Calculated properties

## VC [Fm3̄m, no. 225], H bound to the V vacancy, H adjacent to 5 V, host C shifted off the regular sites, incl. vacancy formation, μ_H from H₂(g), μ_V from pure V
r²SCAN results
remark: not checked against measurements; run without spin, though r2SCAN would give the crystal moments
solution energy E_sol excluding zero-point energy: 4.10 eV
E_sol (with ZPE): 4.12 eV

## excess Co atom in non-crystalline GeSe₂, defect charge -1, EF at mid-gap, mean over cells (lowest-energy site in each)
HSE06 on r2SCAN geometries results
remark: not checked against measurements; a learned potential made the glass; an electronic state is unsure; the guest binds to a flaw of the glass in some cells; charge or spin leaves the guest in some cells; this method may prefer other sites
E_sol vs. isolated Co atom: -3.50 eV

## MoN [Pnma, no. 62], Ni_N center, rich limits from the elemental reference phases or the onset of spontaneous vacancy formation, neglecting secondary compound phases
r²SCAN results
remark: not checked against measurements; the perfect host can distort, which makes this less sure
E_sol(Ni), Mo-rich, μ_Ni = E_bulk(Ni): 3.24 eV
E_sol(Ni), N-rich, μ_Ni = E_bulk(Ni): 4.26 eV

## an extra Ga atom in hydrogenated amorphous silicon, with 10% H, charge +1, Fermi level at mid-gap, mean over cells' lowest sites
r2SCAN+rVV10 on r2SCAN geometries results
remark: not checked against measurements; a learned potential made the glass
formation energy in the Ga-rich limit (bulk Ga reference): -0.05 eV
E_sol vs. isolated Ga atom: -3.08 eV